Calculations on the N<sub>i</sub>–Mn<sub>Ga</sub> pair in GaN (charge 0, spin 5/2, about C1 symmetry, nucleus: Ga with 4 N at 1.92 to 1.96 Å, 3.13 Å from the atom with the most spin) with r2SCAN on HSE06 geometries (remark: a state with opposed spins is lower; not HSE06's ground state; the isotropic part lacks core polarization; in a test radical the isotropic part was over 25% off the all-electron value) yield an isotropic hyperfine parameter a(⁶⁹Ga) of 13.0 MHz and an anisotropic part (A∥ − a<sub>iso</sub>)/2 of the ⁶⁹Ga hyperfine interaction of 0.77 MHz.